{"compound": "Al5PtCo4", "space_group": "P4/mmm", "system": "neutral cobalt-on-aluminum antisite defect (site 3 of 3), 40-atom cell", "method": "SOGGA", "density of electronic states g(E) within roughly 0.4 eV on either side of the Fermi level [states/eV per atom]": 0.550, "near-E_F spin polarization [%]": -12.62, "net spin magnetic moment per cell [μ_B]": 3.619, "maximum local spin moment [μ_B]": 1.660}
{"compound": "Ni8B3C", "space_group": "P422", "method": "HSE06", "average volume per atom [A^3/atom]": 8.5}
{"compound": "Zr4CN3(11-20) surface", "space_group": "P-3m1", "system": "8.0 Å film", "method": "LDA", "calculated E_g [eV]": 0.00}
{"compound": "Fe2Na2OSe2", "space_group": "I4/mmm", "method": "r2SCAN", "average volume per atom [A^3/atom]": 17.4}
{"compound": "VCsS3", "system": "(100) surface slab, about 10 Å thick (on the ordered crystal's own axes), with O for the outermost S", "method": "PBEsol", "mean NN distance [Å]": 2.257, "height difference Δz between the highest and lowest atoms [Å]": 7.867, "nearest-neighbor distance between a substituted site and the rest of the film [Å]": 1.638}
{"compound": "InTlZn3Se6", "space_group": "R3", "method": "HSE06", "calculated E_g [eV]": 1.31}
{"compound": "BiPd6O8", "space_group": "Fm-3m", "system": "neutral palladium vacancy, 30-atom cell", "method": "MS1", "density of electronic states g(E) within roughly 0.4 eV on either side of the Fermi level [states/eV per atom]": 0.307}
{"compound": "Pt2TaMg", "system": "(110) surface slab, about 12 Å thick, with In for the outermost Mg", "method": "PBEsol", "mean NN distance [Å]": 2.752, "height difference Δz between the highest and lowest atoms [Å]": 10.95, "nearest-neighbor distance between a substituted site and the rest of the film [Å]": 2.862}
{"compound": "NiCoSi4(100) surface", "space_group": "Pmmn", "system": "5.6 Å film", "method": "LDA", "electron work function [eV]": 5.05}
{"compound": "NbTi4HfN6", "space_group": "Pm", "system": "neutral nitrogen vacancy (next to 1 Hf and 5 Ti), 24-atom cell", "method": "HSE06", "density of electronic states g(E) within roughly 0.4 eV on either side of the Fermi level [states/eV per atom]": 0.310}
{"compound": "SnGe2(001) surface", "space_group": "I41/amd", "system": "9.0 Å film, hydrogen-capped", "method": "r2SCAN+SOC", "remark": "doubtful: it includes the strain energy of another functional's geometry", "E_surf with the bulk solid and H2 molecules as reference states [J m-2]": 0.496}
{"compound": "Mo2WC3", "space_group": "P-62m", "method": "HSE06", "density of electronic states g(E) within roughly 0.4 eV on either side of the Fermi level [states/eV per atom]": 0.148}